DFT results

Calculations on the gas-phase reaction Y(iPr)Cl2 → YCl2 + iPr with PBE0-D3(BJ) yield an Y-L bond length in the reactant (L = leaving ligand, bound through C) of 2.266 Å, a total bond order to the leaving ligand (Wiberg-Mayer analysis) of 0.75, a relaxed force constant of the cleaved bond, before cleavage of 184 N/m, a q_Bader(leaving ligand) in the reactant of -0.55 e and an unrelaxed electronic dissociation energy of 283 kJ mol⁻¹.